{"formula": "amorphous Al2O3 with 7.2 OH/nm²", "case": "isopropoxodimethylaluminium adsorbed on a full inhibitor layer of (dimethylamino)trimethylsilane (bound by SiMe3(NMe2) + H* → SiC3H9* + C2H7N; 2.7 per nm²), cell footprint 1.11 nm²", "xc": "transition-state theory on r2SCAN+rVV10", "remark": "not checked against measurements; one patch of a glass that a learned potential made; the slab has a lower form; with estimated vibrations", "log10(ν_des / s⁻¹) for desorption of the intact molecule at 250 °C": 21.8, "common logarithm of k_des in s⁻¹ for the molecularly adsorbed species leaving intact at 150 °C": 6.3, "common logarithm of k_des in s⁻¹ for the molecularly adsorbed species leaving intact at 250 °C": 9.3, "common logarithm of k_des in s⁻¹ for the molecularly adsorbed species leaving intact at 350 °C": 11.3}
{"formula": "Cu2O(100) with 5.6 bridging OH per nm² (a model of copper's native oxide), carrying the product of O-H* + Ru(EtCp)(NC4H4) → O-Ru(EtCp)* + pyrrole", "case": "reaction Ru(EtCp)* + H2 → RuH* + EtCpH, in-plane cell area 1.43 nm², pressure of the gas 10 Pa", "xc": "transition-state theory on rev-vdW-DF2//r2SCAN+rVV10", "remark": "not checked against measurements; a spin crossing wasn't calculated; the precursor's own reaction is doubtful; with estimated vibrations", "log10 of the surface reaction rate constant relative to the adsorbed state, k in s⁻¹, T = 250 °C": 1.3}
{"formula": "bare platinum(111)", "case": "H2O adsorbed on a full inhibitor layer of pyridine (bound by pyridine → C5H4N* + ½ H2; 4.2 per nm²), in-plane cell area 1.67 nm², pressure of the gas 10 Pa", "xc": "transition-state theory on rev-vdW-DF2//r2SCAN+rVV10", "remark": "r2SCAN+rVV10 missed its lab check on layers' densities and losses", "log10 θ_mol,eq (fractional, non-reactive) at 250 °C": -8.4}
{"formula": "bare TiN(100)", "case": "reaction WOCl4 → WOCl3* + Cl* at a full inhibitor layer of butanethiol (bound by BuSH → C4H9S* + ½ H2; 5.6 per nm²), less one molecule per cell,, 1.78 nm² cell", "xc": "rev-vdW-DF2//r2SCAN+rVV10", "remark": "not checked against measurements; other bonds change too; the adsorbed precursor is ionized, so this holds only at about one per cell; the inhibitors move aside, over an unknown barrier; the reference layer relaxed to a lower form; the top may be a constrained point on the way into the layer", "energy barrier with respect to the adsorbed state [eV]": 1.17}
{"formula": "H-terminated Si(110) (one H per top-layer Si atom)", "case": "reaction Ru(tmm)(CO)3 → Ru(tmm)(CO)2* + CO (Ru(tmm)(CO)3 = tricarbonyl(trimethylenemethane)ruthenium), in-plane cell area 1.25 nm², pressure of the gas 10 Pa", "xc": "transition-state theory on ωB97M-V//r2SCAN+rVV10", "remark": "not checked against measurements", "250 °C desorption rate constant of the gaseous product, as log10(k/s⁻¹)": 12.9}
{"formula": "hydroxylated wurtzite ZnO(0001) (5.6 bridging OH/nm²)", "case": "bis(ethylcyclopentadienyl)ruthenium adsorbed on a full inhibitor layer of butanethiol (bound by BuSH + OH* → C4H9S* + H2O; 5.5 per nm²), less one molecule per cell,, cell footprint 1.44 nm²", "xc": "transition-state theory on HSE06-D3(BJ)//r2SCAN+rVV10", "remark": "not checked against measurements; the polar slab has an unscreened field; with estimated vibrations", "common logarithm of k_des in s⁻¹ for the molecularly adsorbed species leaving intact at 150 °C": 12.8}
{"formula": "bare tungsten(110)", "case": "reaction Mo(cht)(CO)3 → Mo(cht)(CO)2* + CO* (Mo(cht)(CO)3 = tricarbonyl(cycloheptatriene)molybdenum) at a full inhibitor layer of butanal (bound by butanal → C4H7O* + ½ H2; 4.0 per nm²), cell footprint 1.48 nm²", "xc": "r2SCAN+rVV10", "remark": "not checked against measurements; from a constrained structure, not a true saddle; the inhibitors move aside, over an unknown barrier", "ETS relative to the separated reactants [eV]": 1.14, "energy barrier with respect to the adsorbed state [eV]": 1.71, "increase in TS energy caused by the inhibitor, relative to the uninhibited surface, each at its best site [eV]": 7.21}
{"formula": "amorphous HfO2 with 6.7 OH/nm²", "case": "Hf(NO3)4 adsorbed on a full inhibitor layer of (dimethylamino)trimethylsilane (bound by SiMe3(NMe2) + H* → SiC3H9* + C2H7N; 2.5 per nm²), cell footprint 1.19 nm²", "xc": "rev-vdW-DF2//r2SCAN+rVV10", "remark": "not checked against measurements; it binds more strongly between the inhibitors; one patch of a glass that a learned potential made", "non-dissociative adsorption energy (negative if bound) [eV]": -0.56}
{"formula": "bare copper(111)", "case": "reaction SiH3(NSi2H6) → SiH2(NSi2H6)* + H* at a full inhibitor layer of aniline (bound by aniline → C6H6N* + ½ H2; 5.4 per nm²), less one molecule per cell,, in-plane cell area 1.48 nm², pressure of the gas 10 Pa", "xc": "transition-state theory on r2SCAN+rVV10", "remark": "not checked against measurements; an unconfirmed saddle; assumes that the H is carried off; the top may be a constrained point on the way into the layer; with estimated vibrations", "log10(net TOF / s⁻¹) at 150 °C, without competing reactions": -0.3, "log10(net TOF / s⁻¹) at 250 °C, without competing reactions": -0.7, "log10(net TOF / s⁻¹) at 350 °C, without competing reactions": -0.9}
{"formula": "clean NiSi(010) facet (space group No. 62 in the Pnma setting, shortest lattice vector b)", "case": "reaction Ru(EtCp)2 → Ru(EtCp)* + EtCp* (Ru(EtCp)2 = bis(ethylcyclopentadienyl)ruthenium), in-plane cell area 1.13 nm², pressure of the gas 10 Pa", "xc": "transition-state theory on r2SCAN+rVV10", "remark": "this method missed its lab check on sticking probabilities; a higher saddle may lie on the way; crowded by its periodic images; the adsorbed molecule has a nearly broken bond; the slab has a lower form", "log10(net TOF / s⁻¹) at 150 °C, without competing reactions": 4.2, "log10(net TOF / s⁻¹) at 250 °C, without competing reactions": 4.1, "log10(net TOF / s⁻¹) at 350 °C, without competing reactions": 4.1, "log10(net TOF / s⁻¹) at 450 °C, without competing reactions": 4.1}
{"formula": "α-cristobalite SiO2(101) with 4.9 single silanols per nm²", "case": "reaction O-H* + Ru(PhEt)(Et-chd) → O-Ru(Et-chd)(PhEt·H)* (Ru(PhEt)(Et-chd) = (1-ethyl-1,4-cyclohexadiene)(ethylbenzene)ruthenium), 1.63 nm² cell", "xc": "r2SCAN+rVV10", "H–C separation at the saddle point for the bond that forms [Å]": 1.34, "Ru–O separation at the saddle point for the bond that forms [Å]": 2.34, "O–H separation at the saddle point for the bond that breaks [Å]": 1.29, "lower bound on the saddle-point imaginary frequency [cm^-1]": 1157}
{"formula": "wurtzite CoO(0001) with 5.7 bridging OH per nm² (a model of cobalt's native oxide), carrying the product of O-H* + Mo(NtBu)2(NMe2)2 → O-Mo(NtBu)2(NMe2)* + HNMe2", "case": "reaction Mo(NtBu)2(NMe2)* + H2 → MoH(NtBu)(NHtBu)(NMe2)*, 1.40 nm² cell, gas at 10 Pa", "xc": "transition-state theory on rev-vdW-DF2//r2SCAN+rVV10", "remark": "not checked against measurements; the product can fall back, so it assumes a further step that takes 1 s; the reference surface relaxed to a lower form; this method nearly closes the oxide's gap", "log10(net TOF / s⁻¹) at 150 °C, without competing reactions": -11.0, "log10(net TOF / s⁻¹) at 250 °C, without competing reactions": -10.9, "log10(net TOF / s⁻¹) at 350 °C, without competing reactions": -10.9, "log10(net TOF / s⁻¹) at 450 °C, without competing reactions": -10.9}
{"formula": "bare cubic TaN(100), distorted", "case": "reaction Hf(NMe2)4 → C8H23HfN4* + H* (by C-H scission, on the surface's metal atoms; Hf(NMe2)4 = tetrakis(dimethylamido)hafnium) at a full inhibitor layer of ethanol (bound by EtOH → C2H5O* + ½ H2; 7.8 per nm²), less one molecule per cell,, in-plane cell area 1.54 nm², pressure of the gas 10 Pa", "xc": "transition-state theory on optB88-vdW//r2SCAN+rVV10", "remark": "not checked against measurements; a product has no bond to the surface, and might desorb; assumes that the H is carried off; its electronic state is in doubt; the ideal slab's distortion is peculiar to this cell; with estimated vibrations", "log10(net TOF / s⁻¹) at 150 °C, without competing reactions": -26.8, "log10(net TOF / s⁻¹) at 250 °C, without competing reactions": -23.3, "log10(net TOF / s⁻¹) at 350 °C, without competing reactions": -21.0}
{"formula": "bare Ru(0001)", "case": "reaction [C6H5FN]* + Ru(tmm)(CO)3 → [C6H5FN]Ru(tmm)(CO)2* + CO (Ru(tmm)(CO)3 = tricarbonyl(trimethylenemethane)ruthenium) at a full inhibitor layer of FC6H4NH2 (bound by FC6H4NH2 → C6H5NF* + ½ H2; 2.5 per nm²), 1.57 nm² cell, gas at 10 Pa", "xc": "transition-state theory on rev-vdW-DF2//r2SCAN+rVV10", "remark": "not checked against measurements; an unconfirmed saddle; with estimated vibrations", "log10 of the surface reaction rate constant relative to the adsorbed state, k in s⁻¹, T = 250 °C": -1.8}
{"formula": "hydrogen-terminated 4H-SiC(0001) surface with one H bonded to each topmost Si", "case": "reaction Si-H* + HfCp(NMe2)3 → Si-Hf(C5H5)(NMe2)2* + HNMe2 (HfCp(NMe2)3 = (cyclopentadienyl)tris(dimethylamido)hafnium), cell footprint 0.98 nm²", "xc": "HSE06-D3(BJ)//r2SCAN+rVV10", "remark": "not checked against measurements; on the hexagonally stacked one of this polytype's two terraces", "reaction energy from the separated reactants to the separated products [eV]": 0.46}
{"formula": "bare molybdenum(110)", "case": "reaction [C5H4N]* + MoF6 → F* + [C5H4N]MoF5* at a full inhibitor layer of pyridine (bound by pyridine → C5H4N* + ½ H2; 4.6 per nm²), cell footprint 1.54 nm²", "xc": "optB88-vdW//r2SCAN+rVV10", "remark": "not checked against measurements; from a constrained structure, not a true saddle; the adsorbed precursor is ionized, so this holds only at about one per cell", "energy barrier with respect to the adsorbed state [eV]": 2.08}